Computed values

- bare Mo(110), surface Mo atom (bonded to 10 Mo, and to Hf of the adsorbate; level with the adsorbate-free surface's top heavy atom) beside the adsorbed product of the step HfCl4 → HfCl3* + Cl*, coverage 0.89 per nm²: RPBE ΔSCF on r2SCAN+rVV10 geometries (remark: its lab check passed, but had no case like this; the product may have lower forms) Mo 3d5/2 XPS peak position on a Fermi-referenced binding-energy scale calibrated with one measured line 227.50 eV, molybdenum 3d5/2 core-electron binding energy shift (ΔCEBE) from the same level in the substrate -0.39 eV